glassy AlF3, reaction Al(CO)2* + 3 F* → Al vacancy + AlF3(CO)2(g) at a top Al atom (originally bonded to 5 F), periodic surface cell, 1.39 nm² in area
functional: HSE06-D3(BJ)//r²SCAN+rVV10
remark: not checked against measurements; a state may be metastable; one site of one small amorphous model
energy change on desorption of the etch product: 2.78 eV

amorphous In-Ga-Zn oxide (In:Ga:Zn = 1:1:4), O atom (bonded to 1 In, 1 Ga and 1 Zn at 1.88 to 2.16 Å), defect-free, quenched sample 6
functional: LAK on r²SCAN geometries
remark: such values missed their lab check; a learned potential made the glass
C_Q(¹⁷O): 2.69 MHz

β-silicon nitride, Si_N-C_N complex, charge -1, spin 1/2, on the N site with 3 Si at a mean 1.73 Å and the N site with 3 Si at a mean 1.73 Å, about C1 symmetry, nucleus: N with 3 Si at 1.71 to 1.75 Å, 1.75 Å from the atom with the most spin
functional: DFT-HSE06
remark: this charge is never the stable one
Np↑ − Np↓ in the atom's PAW sphere: 0.025 electrons

the reaction MoO2Br2* → MoO2Br* + Br* on Mo(321) precovered with 7.2 CO per nm², 1.11 nm² cell
functional: r²SCAN+rVV10//rev-vdW-DF2
remark: the same calculation in rev-vdW-DF2 missed its lab check on clean surfaces' barriers; the saddle has no imaginary mode on a rigid slab; the layer rearranges into a higher form than its reference, and a lower one may exist
ETS relative to the gas-phase reactant: -4.34 eV

SiH2Cl on Co/Si-terminated CoSi(100) + 1.3 iPr-amd/nm² precoverage, 1.56 nm² cell, iPr-amd: N,N'-diisopropylacetamidinate
functional: rev-vdW-DF2
remark: this method missed its lab check on clean surfaces
formation energy taking SiH4(g), HCl(g) and H2(g) as reference states: -2.48 eV

CCHCHC(O)CCHCHC adsorbate on Pt(111)
functional: optB88-vdW//rev-vdW-DF2
remark: the same calculation in rev-vdW-DF2 missed its lab check
formation energy taking CH4(g), H2O(g) and H2(g) as reference states: 9.84 eV

In-O bond-breaking step in the wet etch of In(OH)2(H2O)-OSi(OH)3 (cluster model of In silicate) by aqueous HF with H3O⁺, via initial addition of the incoming ligand to the metal, 1 M etchant as a preformed complex, 3 added explicit waters
functional: B3LYP-D4/C-PCM
remark: this method missed its lab check; the metal has fewer neighbors than in many solids, so may react far more easily than its film; the metal may hold too few waters; ωB97M-V's barriers on metals are below measured ones; forms with a further bridge, which can be much lower, were left out
Gibbs free energy rise ΔG (25 °C, between the two barrier-defining points of ωB97M-V): 49.6 kJ mol⁻¹

8-formula-unit SrTiO3 perovskite supercell with 4 Ba substituted for Sr, one quasi-random cell, (111) film clamped to the lattice of SrRuO3, space group Cc, pseudocubic axes a ≤ b ≤ c
functional: DFT (LDA)
remark: the same calculation in PBEsol on the r2SCAN+rVV10 structure missed its lab check; for one orientation of the dopants
high-frequency dielectric constant along a: 6.44
high-frequency dielectric constant along b: 6.44
optical-frequency dielectric constant for E ∥ c: 6.43

AlN in the zinc blende structure with beryllium occupying 18.8% of the cation sites and compensating vacancies at 6.25% of the nitrogen sites, fully relaxed Al39Be9N45 supercell, one special quasi-random structure
functional: HSE06 on r²SCAN+rVV10 geometries
remark: not checked against measurements
E_VBM − E_VBM(wurtzite), aligned at the anions: 0.15 eV
ΔEc relative to wurtzite (anion-aligned): -0.39 eV

organosilicate glass (SiCOH) with one methyl group to three Si (modelled as Si30C10O55H30), reaction Si-O + CH3OH → Si-OCH3 + H-O of one molecule with one Si-O bond, at one 1.6 Å bond picked as typical, with the attacked Si bonded to 4 O, and the leaving O to 2 Si at an angle of 147° to the bond
functional: PBE0-D3(BJ) on r²SCAN+rVV10 geometries
remark: not checked against measurements; the glass is a bond-switching model
relative energy ΔE of the reactant complex (free gas + empty glass = 0): -0.28 eV

hexagonal lanthana (P-3m1, No. 164), point defect Si_La, total magnetic moment 1 μB for q = 0 and 0 μB for q = -1, metastable configuration at q = -1
functional: DFT-r2SCAN
remark: one charge is never the lowest (negative U); depends on the cell's size; the host also self-traps holes; such values missed their lab check
0 K emission peak width (FWHM) for capture of a VBM hole by the -1 charge state: 0.40 eV

reaction Al(dmap)Cl2* → Al(dmap)Cl* + Cl* on Al/Cu-terminated η2-CuAl(001) (axes b < c < a), dmap: 1-dimethylamino-2-propoxide
functional: r²SCAN+rVV10//rev-vdW-DF2
remark: this method puts whole depositions too far uphill
reaction energy relative to isolated adsorbed species, without coadsorbate interactions: 0.01 eV

Al3GaP4 (P-43m, No. 215), point defect Ru_i, ordered alloy
functional: r²SCAN with HSE06 band edges
remark: a lower state may be missing
no-phonon line energy for hole trapping by the defect in charge state 0: 1.31 eV
Franck–Condon relaxation energy on hole trapping by the 0 charge state: 0.20 eV
mean phonon energy of the q → q + 1 hole-capture transition with q = 0: 36 meV
lower-bound Huang-Rhys factor for capture of a hole by the defect with charge 0: 5.6
classical barrier ΔEb for non-radiative hole capture in the 0 charge state: 1.53 eV
300 K emission peak width (FWHM) for capture of a VBM hole by the 0 charge state: 0.26 eV

CoCl2* + H* → CoCl* + HCl* over the Al/Co-terminated (110) face of CoAl at an initial H coverage of 6.6 nm⁻², slab area 0.91 × 10⁻¹⁴ cm² per cell
functional: r²SCAN+rVV10//rev-vdW-DF2
remark: the same calculation in rev-vdW-DF2 missed its lab check on clean surfaces' barriers; the energy of spin polarization is rev-vdW-DF2's; only an estimate, as no saddle converged; the slab's lower magnetic state isn't used
Ea relative to separately adsorbed reactants: 1.43 eV
reverse activation barrier from the separately adsorbed products: 0.06 eV
change in transition-state energy from the clean surface, with both energies relative to the gas: -0.48 eV

vacant O site in amorphous Sn–Zn oxide (Sn:Zn = 2:1), mean value over the sites
functional: DD-PBE0 + transition-state theory with r²SCAN prefactors
remark: a learned potential made the glass; not checked against measurements; only 4 of 12 sites gave a value; in r2SCAN it would probably ionise first at most sites; a larger cell would probably lower r2SCAN's barrier at most sites
log10 vacancy hopping rate [s⁻¹], lowest-Ea jump, charge 0, 100 °C: -18.1
log10 vacancy hopping rate [s⁻¹], lowest-Ea jump, charge 0, 250 °C: -8.8
log10 vacancy hopping rate [s⁻¹], lowest-Ea jump, charge 0, 400 °C: -3.6

wurtzite aluminum nitride (P6_3mc, No. 186), Zn_Al-Ca_Al complex, charge 0, spin 1, about C1 symmetry, nucleus: Al with 4 N at 1.86 to 1.88 Å, 5.32 Å from the atom with the most spin
functional: PBEsol on HSE06 geometries
aluminum-27 nuclear quadrupole coupling eQV_zz/h: -3.53 MHz
Voronoi atomic spin population ρ: 0.001 electrons

HZO (Pc, No. 7), Ti_Hf-Al_Hf complex, ordered phase of the alloy, minimum-energy defect configuration at each q
functional: DD-r²SCAN
remark: the pair may not be bound; not checked against measurements
(-2/-3) thermodynamic transition level above the valence band edge: 5.55 eV
∂(ε(-2/-3) − E_VBM)/∂P: 23 meV/GPa
pressure coefficient of the (-2/-3) transition level relative to the conduction band, as depth below the CBM: -10 meV/GPa

HF-mediated Si–O bond scission in aqueous Si(OH)3-OGa(OH)2(H2O) (a molecular model of gallium silicate), 3 additional explicit H₂O, etchant at 1 mol L⁻¹, associative reaction path
functional: LC-ωPBE-D3(BJ)/SMD//B3LYP-D4
remark: this method missed its lab check; the metal has fewer neighbors than in many solids, so may react far more easily than its film; the metal may hold too few waters; forms with a further bridge, which can be much lower, were left out
effective activation Gibbs energy at 25 °C (maximum rise above the lowest preceding minimum, reactants included): 45.3 kJ mol⁻¹
common logarithm of the transition-state theory (TST) rate per bond per second in 1 molar etchant at 25 °C: 4.9

a free-standing (101) film of 8 cation layers cut from polar orthorhombic (Pca21) ZrO2, polar axis c, with 5 H2O taken up on each face per 37 Å² cell
functional: r²SCAN+rVV10
remark: not checked against measurements; it may have no barrier to the lower form; some molecules are loosely bound and turn easily; sensitive to the arrangement of H; only metastable; the k-mesh can miss a band edge
E_vac − E_CBM at the positive polar face: 0.96 eV

a-GaZnO (Ga:Zn = 1:1), Zn atom (bonded to 4 O at 1.95 to 2.03 Å), quenched structure 5, no defects
functional: r²SCAN with semicore states
remark: such values missed their lab check; a learned potential made the glass
nuclear quadrupole coupling constant C_Q of ⁶⁷Zn: 21.8 MHz

zinc-blende GaAs (F-43m), Ga on As's site next to interstitial H, in its lowest form at each charge
functional: DFT-HSE06
V_rel (q = -1, EF = VBM): 11.8 Å³
relaxation volume in charge state -1 with the Fermi level at the conduction band minimum: -7.1 Å³
minimum dE_f/dε over defect orientations for biaxial tensile strain in the (001) plane, q = -1, EF at the VBM: -66 meV/%
maximum dE_f/dε over defect orientations for biaxial tensile strain in the (001) plane, q = -1, EF at the VBM: -59 meV/%
strain sensitivity of the defect formation energy under [110] uniaxial tensile stress, signed minimum over orientations (q = -1, Fermi level at VBM): -35 meV/%
maximum strain derivative of the defect formation energy over orientations, uniaxial tension along [110], charge state -1, Fermi level at the VBM: -25 meV/%

clean AlN(10-10) surface, neutral S atom on N's site, slab model with a 1.23 nm² lateral cell
functional: HSE06-D3(BJ)//r²SCAN+rVV10
remark: r2SCAN+rVV10 missed its lab check; the reference's carrier lies at the surface, so it depends on that one's depth
total-energy difference E_surface layer − E_6th layer: -3.26 eV
segregation energy from the sixth atomic layer to the second atomic layer, negative if favourable: -1.04 eV
total-energy difference E_3rd layer − E_6th layer: -0.75 eV
E_seg, 6th → 4th layer (negative if favorable): -0.34 eV

RuCl4 + (CH3)3CNH2 → Ru((CH3)3CNH)Cl3 + HCl (protonolysis, gas phase)
functional: ωB97M-V//ωB97X-D3(BJ)
remark: this method missed its lab check on activation energies; a ground state's spin is unsure
activation enthalpy at 298 K relative to the separated reactants on the singlet surface: 22.4 kJ mol⁻¹

Si–N bond cleavage in the silicon oxynitride cluster model Si(OSiH3)2(NH2)-NHSiH3 by H2F3⁻ in aqueous solution, 1 M etchant, 3 more waters treated explicitly, associative channel, distinct from the lowest-lying path found
functional: ωB97M-V/SMD//B3LYP-D4
remark: this method missed its lab check; ωB97M-V's Si-N barriers are far below those from measured etch rates
effective activation Gibbs energy at 25 °C (maximum rise above the lowest preceding minimum, reactants included): 50.1 kJ mol⁻¹